DFT results

[sX-LDA] BaSrZnP2 (Cmc21): calculated band gap = 0.95 eV
[DFT-r2SCAN] PdNi2Si4 (R-3m): lattice constant a = 3.671 Å, lattice constant c = 24.41 Å, density = 5.878 g/cm³, mean distance to the nearest neighbour = 2.326 Å, shortest distance between two atoms = 2.266 Å
[r²SCAN+rVV10] rhombohedral tetraaluminium tricarbide, As dopant on a C site (5-fold site), 1 in 27: calculated widest gap near the Fermi level = 1.544 eV, calculated gap between filled and empty levels = 0.000 eV [experiment: undoped Al4C3 (R-3m): band gap = 3.0 eV (approximate value)]
[DFT-HSE06] Ca2LaRuO6 (R-3), Co dopant on a Ru site, 1 in 4: calculated gap between filled and empty levels = 1.355 eV, largest spin moment on one atom = 2.213 μB
[vdW-DF3-opt2] Pd6ZnBi (P4/mmm), neutral Zn vacancy, 32-atom cell: density of states within about 0.4 eV of the Fermi level = 0.744 states/eV per atom
[r²SCAN+rVV10] Mg3BN3 (P63/mmc), Ta substituting for Mg (3-fold site), 1 in 24: substitution energy = 2.71 eV
[HISS] Mg14ZnSi (P-6m2): density of states within about 0.4 eV of the Fermi level = 0.335 states/eV per atom
[DFT-PBEsol] Ba3MnN3 (P63/m), (0001) surface plane, 13.6 Å film: work function = 2.33 eV
[DFT-r2SCAN] CsRbAuP (P21/m), neutral interstitial H atom, 32-atom cell: largest shift of a host atom = 0.182 Å
[SOGGA11] Zr2Ti2SeS7 (Cm): hole mass (harmonic mean over directions) = 0.278 m_e
[BLYP] MoSi2-type Ti2Pd (remark: doubtful: it includes the strain energy of another functional's geometry): formation energy = -0.43 eV/atom
[DFT-PBEsol] Y2MnNi4P3 (P-4m2), Re dopant on a Mn site, 1 in 4: substitution energy = 1.17 eV
[vdW-DF3-opt1] RhNi2Te6 (P-31m): density of states within about 0.2 eV of the Fermi level = 0.459 states/eV per atom
[optB86b-vdW] Al5N4As (Cm): density of states within about 0.4 eV of the Fermi level = 0.090 states/eV per atom
[TPSS] GaSe2 (P-1), two-dimensional (2D) nanosheet, 2 layers: electron affinity = 3.99 eV
[r²SCAN+D3(BJ)-ATM] In6PAs4Sb (P3m1), neutral missing As atom (site 2 of 4), 36-atom cell, from the pure elements (remark: doubtful): formation energy = 2.86 eV
[DFT (LDA)] Si2CGe (Pmm2), neutral missing Ge atom (site 3 of 3), 48-atom cell, from the pure elements (remark: doubtful: it includes the strain energy of another functional's geometry): formation energy = 0.65 eV
[evGW0@r²SCAN] AlBNP (P3m1): calculated band gap = 2.37 eV
[DFT (LDA)] Nb12SeS3 (Fm-3) (remark: doubtful: it includes the strain energy of another functional's geometry): energy of mixing from Nb3S and Nb3Se in the Pm-3n structure = 3.251 meV/atom
[DFT-PBEsol] CeCoC2 (Cc), (010) surface plane, 7.8 Å film: surface energy = 1.55 J/m2
[DFT-r2SCAN] Hg2Sb2O7 (Fd-3m), neutral Sb vacancy, 44-atom cell, from the pure elements (remark: doubtful: a missing or small moment may come from starting with too little spin, or none): formation energy = 13.55 eV
[MACE-MPA-0+D3(BJ) (machine-learned potential)] TiGeN2O (Cc), (010) surface, 9.0 Å film: surface energy = 1.38 J/m2
[r²SCAN+rVV10] RhTaO4 (P2/c), (001) surface plane, 7.7 Å film: electron affinity = 5.62 eV
[HISS] Ca3LaTi4O12 (Pm), N dopant on an O site (site 4 of 8), 1 in 24: density of states within about 0.4 eV of the Fermi level = 0.136 states/eV per atom